DFT results

C24H20N4O4 (P-1, no. 2)
functional: r2SCAN + SOC
valence spin splitting: 0.00 meV
valence spin splitting coefficient α: 0.00 eV Å
conduction spin splitting: 0.00 meV
conduction spin splitting coefficient α: 0.00 eV Å

Cs2Si(OH)6 (R-3)
functional: r2SCAN + SOC
valence spin splitting: 0.00 meV
valence spin splitting coefficient α: 0.00 eV Å
conduction spin splitting: 0.00 meV
conduction spin splitting coefficient α: 0.00 eV Å

BaSr2Sb2 (P-3m1, no. 164)
functional: r2SCAN + SOC
valence spin splitting: 0.00 meV
valence spin splitting coefficient α: 0.00 eV Å
conduction spin splitting: 0.00 meV
conduction spin splitting coefficient α: 0.00 eV Å

Ba5Y2Al2ZrO13 (P63/mmc, no. 194)
functional: r2SCAN + SOC
valence spin splitting: 0.00 meV
valence spin splitting coefficient α: 0.00 eV Å
conduction spin splitting: 0.00 meV
conduction spin splitting coefficient α: 0.00 eV Å

CsNaLiP (R3m)
functional: r2SCAN + SOC
valence spin splitting: 0.00 meV
conduction spin splitting: 0.00 meV
conduction spin splitting coefficient α: 0.12 eV Å

Pb4SnF10 (R-3m, no. 166)
functional: r2SCAN + SOC
valence spin splitting: 0.00 meV
valence spin splitting coefficient α: 0.00 eV Å
conduction spin splitting: 0.00 meV
conduction spin splitting coefficient α: 0.00 eV Å

Ra2LaBiO6 (R-3, no. 148)
functional: r2SCAN + SOC
valence spin splitting: 0.00 meV
valence spin splitting coefficient α: 0.00 eV Å
conduction spin splitting: 0.00 meV
conduction spin splitting coefficient α: 0.00 eV Å

K3Y(AsO4)2 (P-3m1, no. 164)
functional: r2SCAN + SOC
valence spin splitting: 0.00 meV
valence spin splitting coefficient α: 0.00 eV Å
conduction spin splitting: 0.00 meV
conduction spin splitting coefficient α: 0.00 eV Å

Ag3PS3 (R3c, no. 161)
functional: r2SCAN + SOC
valence spin splitting: 0.00 meV
conduction spin splitting: 0.00 meV
conduction spin splitting coefficient α: 0.06 eV Å

ZnInF5 (C2/c)
functional: r2SCAN + SOC
valence spin splitting: 0.00 meV
valence spin splitting coefficient α: 0.00 eV Å
conduction spin splitting: 0.00 meV
conduction spin splitting coefficient α: 0.00 eV Å

rhombohedral GST-427
functional: r2SCAN + SOC
valence spin splitting: 0.00 meV
valence spin splitting coefficient α: 0.00 eV Å
conduction spin splitting: 0.00 meV
conduction spin splitting coefficient α: 0.00 eV Å

RbKNa2Te2 (P4mm, no. 99)
functional: r2SCAN + SOC
valence spin splitting: 0.00 meV
conduction spin splitting: 0.00 meV

YSc3Se6 (P21/m, no. 11)
functional: r2SCAN + SOC
valence spin splitting: 0.00 meV
valence spin splitting coefficient α: 0.00 eV Å
conduction spin splitting: 0.00 meV
conduction spin splitting coefficient α: 0.00 eV Å

scandium niobate (ScNbO4) (I41/a, no. 88)
functional: r2SCAN + SOC
valence spin splitting: 0.00 meV
valence spin splitting coefficient α: 0.00 eV Å
conduction spin splitting: 0.00 meV
conduction spin splitting coefficient α: 0.00 eV Å

Ca2BiO2(AsO4) (Cmc21, no. 36)
functional: r2SCAN + SOC
valence spin splitting: 0.00 meV
conduction spin splitting: 79 meV

C12H17NO4S (P21, no. 4)
functional: r2SCAN + SOC
valence spin splitting: 0.00 meV
conduction spin splitting: 0.00 meV

Bi2RhS4Cl (C2/m, no. 12)
functional: r2SCAN + SOC
valence spin splitting: 0.00 meV
valence spin splitting coefficient α: 0.00 eV Å
conduction spin splitting: 0.00 meV
conduction spin splitting coefficient α: 0.00 eV Å

GaAlP2S8 (P222)
functional: r2SCAN + SOC
valence spin splitting: 0.00 meV
conduction spin splitting: 0.00 meV

Ac2ZrN2S2 (I4/mmm, no. 139)
functional: r2SCAN + SOC
valence spin splitting: 0.00 meV
valence spin splitting coefficient α: 0.00 eV Å
conduction spin splitting: 0.00 meV
conduction spin splitting coefficient α: 0.00 eV Å

Cu2PtBr6 (R-3)
functional: r2SCAN + SOC
valence spin splitting: 0.00 meV
valence spin splitting coefficient α: 0.00 eV Å
conduction spin splitting: 0.00 meV
conduction spin splitting coefficient α: 0.00 eV Å

KOCN (R3m)
functional: r2SCAN + SOC
valence spin splitting: 0.00 meV
conduction spin splitting: 0.00 meV

T1-phase sodium niobate
functional: r2SCAN + SOC
valence spin splitting: 0.00 meV
valence spin splitting coefficient α: 0.00 eV Å
conduction spin splitting: 0.00 meV
conduction spin splitting coefficient α: 0.00 eV Å

RbAgZrSeS2 (P21/m, no. 11)
functional: r2SCAN + SOC
valence spin splitting: 0.00 meV
valence spin splitting coefficient α: 0.00 eV Å
conduction spin splitting: 0.00 meV
conduction spin splitting coefficient α: 0.00 eV Å

CsCF5 (Amm2, no. 38)
functional: r2SCAN + SOC
valence spin splitting: 94 meV
conduction spin splitting: 0.00 meV

LiBaScCl6 (P-31c)
functional: r2SCAN + SOC
valence spin splitting: 0.00 meV
valence spin splitting coefficient α: 0.00 eV Å
conduction spin splitting: 0.00 meV
conduction spin splitting coefficient α: 0.00 eV Å

Rb5SbO4Cl2 (Amm2)
functional: r2SCAN + SOC
valence spin splitting: 0.00 meV
conduction spin splitting: 0.00 meV

Ca2Sb2O6(O2) (P-1, no. 2)
functional: r2SCAN + SOC
valence spin splitting: 0.00 meV
valence spin splitting coefficient α: 0.00 eV Å
conduction spin splitting: 0.00 meV
conduction spin splitting coefficient α: 0.00 eV Å

Cs2Cu2HgCl6 (C2/m)
functional: r2SCAN + SOC
valence spin splitting: 0.00 meV
valence spin splitting coefficient α: 0.00 eV Å
conduction spin splitting: 0.00 meV
conduction spin splitting coefficient α: 0.00 eV Å

Tl3InBr4 (I4/mmm, no. 139)
functional: r2SCAN + SOC
valence spin splitting: 0.00 meV
valence spin splitting coefficient α: 0.00 eV Å
conduction spin splitting: 0.00 meV
conduction spin splitting coefficient α: 0.00 eV Å

sodium diselenide (Na2Se2) (P-62m, no. 189)
functional: r2SCAN + SOC
valence spin splitting: 0.00 meV
conduction spin splitting: 0.00 meV

Zn3(AsO4)2 (P21/c)
functional: r2SCAN + SOC
valence spin splitting: 0.00 meV
valence spin splitting coefficient α: 0.00 eV Å
conduction spin splitting: 0.00 meV
conduction spin splitting coefficient α: 0.00 eV Å

Fr2Rb3IO6 (C2/m)
functional: r2SCAN + SOC
valence spin splitting: 0.00 meV
valence spin splitting coefficient α: 0.00 eV Å
conduction spin splitting: 0.00 meV
conduction spin splitting coefficient α: 0.00 eV Å